Q: What does r²SCAN give for Ho2ZnTiO6 in P21/m (remark: 4f moments left out)?
A: The magnetic moment per atom is 0.00 μB per atom.

Task: estimate the r²SCAN result for VTa$_2$N$_3$ in P$\bar{6}$2m.
Answer: magnetic moment per atom 0.00 μB per atom

Q: What does r²SCAN give for ordered Ba$_{0.5}$Sr$_{0.5}$O in Pmmn?
A: The magnetic moment per atom is 0.00 μB per atom.

Task: estimate the r²SCAN+rVV10 result for Sn$_4$In$_3$P$_3$S$_4$ in P1.
Answer: magnetic moment per atom 0.00 μB per atom

Q: What does r²SCAN give for CdTi$_2$C in P6$_3$/mmc?
A: The magnetic moment per atom is 0.00 μB per atom.

Q: What does r²SCAN give for AgCdVO4 in P1?
A: The magnetic moment per atom is 0.00 μB per atom.

Q: What does r²SCAN give for TlKCs$_2$F$_6$ in Fm$\bar{3}$m?
A: The magnetic moment per atom is 0.00 μB per atom.

Q: What does r²SCAN+rVV10 give for WK$_2$S$_4$ in Pnma?
A: The magnetic moment per atom is 0.00 μB per atom.

Q: What does optB86b-vdW give for LiAg in I41/amd?
A: The magnetic moment per atom is 0.00 μB per atom.

Q: What does r²SCAN+rVV10 give for tetragonal TlS in I4/mcm?
A: The magnetic moment per atom is 0.00 μB per atom.

Q: What does GGA-PBEsol give for CsLi2BN2 in I4/mmm?
A: The magnetic moment per atom is 0.00 μB per atom.

Q: What does r²SCAN+D4 give for As2Kr in P63/mmc?
A: The magnetic moment per atom is 0.00 μB per atom.